Within r²SCAN+rVV10, CaPd4Al6 [P-6m2] is found to have a DOS within ~0.4 eV of E_F of 0.327 states/eV per atom. Carbon-site boron (BC) (site 1 of 2) in Si7C [Cm] (25% B) was studied in optB88-vdW, where its DOS within ~0.4 eV of E_F equals 0.109 states/eV per atom.